{"compound": "the gas-phase protolysis Pt(CH3)(cod)I + HI → Pt(cod)I2 + CH4", "system": "cod: 1,5-cyclooctadiene", "method": "ωB97X-D3(BJ)", "length of the newly formed Pt–I bond in the first product [angstrom]": 2.57, "first-product Mayer bond order for the newly created Pt–I bond": 0.82, "Hirshfeld charge of Pt in the first product [e]": 0.32, "r_H–C (new bond in product 2) [angstrom]": 1.10, "Mayer bond order between the newly bonded H and C atoms in the second product": 1.00}